DFT results

[HSE06 at r²SCAN's lattice] zinc-blende InP (F-43m), Be on In's site next to Sn on In's site, charge 0, Cs symmetry: mean Be–P distance over 4 neighbors of the defect Be atom in a 64-site cell with one k-point = 2.278 angstrom